Simulation summary

YPdSn [Pnma], relaxed using the r2SCAN functional, b the shortest axis and c the longest by r²SCAN + SOC → ballistic-limit conductance per cross-sectional area, current crossing the (111) plane 0.420 ×10¹⁵ S/m²
IrIn2 [Fddd], r2SCAN structure, axes a < b < c by DFT-PBEsol → ballistic-limit conductance per cross-sectional area, current crossing the (001) plane 0.490 ×10¹⁵ S/m², ballistic-limit conductance per cross-sectional area, current crossing the (100) plane 0.593 ×10¹⁵ S/m², ballistic-limit conductance per cross-sectional area, current crossing the (010) plane 0.493 ×10¹⁵ S/m², ballistic-limit conductance per cross-sectional area, current crossing the (110) plane 0.558 ×10¹⁵ S/m², ballistic-limit conductance per cross-sectional area, current crossing the (101) plane 0.586 ×10¹⁵ S/m², ballistic-limit conductance per cross-sectional area, current crossing the (011) plane 0.494 ×10¹⁵ S/m²
Y4C5 [Pbam], r2SCAN-optimized geometry with lattice parameters c < a < b by DFT-PBEsol → ballistic-limit conductance per cross-sectional area, current crossing the (111) plane 0.391 ×10¹⁵ S/m²
CaPdAl [Pbcm], r2SCAN-optimized geometry with lattice parameters c < a < b by r²SCAN + SOC → ballistic-limit conductance per cross-sectional area, current crossing the (001) plane 0.360 ×10¹⁵ S/m², ballistic-limit conductance per cross-sectional area, current crossing the (100) plane 0.205 ×10¹⁵ S/m², ballistic-limit conductance per cross-sectional area, current crossing the (010) plane 0.457 ×10¹⁵ S/m², ballistic-limit conductance per cross-sectional area, current crossing the (110) plane 0.336 ×10¹⁵ S/m², ballistic-limit conductance per cross-sectional area, current crossing the (101) plane 0.296 ×10¹⁵ S/m², ballistic-limit conductance per cross-sectional area, current crossing the (011) plane 0.388 ×10¹⁵ S/m²
B2 PdBe [Pm-3m], r2SCAN structure by LAK (remark: the lattice has imaginary phonons at 295 K in one or more functionals) → ballistic-limit conductance per cross-sectional area, current crossing the (001) plane 0.934 ×10¹⁵ S/m², ballistic-limit conductance per cross-sectional area, current crossing the (110) plane 0.920 ×10¹⁵ S/m², ballistic-limit conductance per cross-sectional area, current crossing the (111) plane 0.954 ×10¹⁵ S/m²
ZrIrSi [Pnma], relaxed using the r2SCAN functional, b the shortest axis and c the longest by r²SCAN + SOC → ballistic-limit conductance per cross-sectional area, current crossing the (001) plane 0.395 ×10¹⁵ S/m², ballistic-limit conductance per cross-sectional area, current crossing the (100) plane 0.309 ×10¹⁵ S/m², ballistic-limit conductance per cross-sectional area, current crossing the (010) plane 0.401 ×10¹⁵ S/m², ballistic-limit conductance per cross-sectional area, current crossing the (110) plane 0.365 ×10¹⁵ S/m², ballistic-limit conductance per cross-sectional area, current crossing the (101) plane 0.378 ×10¹⁵ S/m², ballistic-limit conductance per cross-sectional area, current crossing the (011) plane 0.414 ×10¹⁵ S/m²
CaNi4Sn2 [I4/mcm], r2SCAN structure by DFT-PBEsol → ballistic-limit conductance per cross-sectional area, current crossing the (001) plane 0.591 ×10¹⁵ S/m², ballistic-limit conductance per cross-sectional area, current crossing the (100) plane 0.389 ×10¹⁵ S/m², ballistic-limit conductance per cross-sectional area, current crossing the (110) plane 0.378 ×10¹⁵ S/m², ballistic-limit conductance per cross-sectional area, current crossing the (101) plane 0.530 ×10¹⁵ S/m², ballistic-limit conductance per cross-sectional area, current crossing the (111) plane 0.482 ×10¹⁵ S/m²
BaNi2Si2 [Cmcm], r2SCAN structure, axes b < a < c by DFT-PBEsol → ballistic-limit conductance per cross-sectional area, current crossing the (111) plane 0.319 ×10¹⁵ S/m²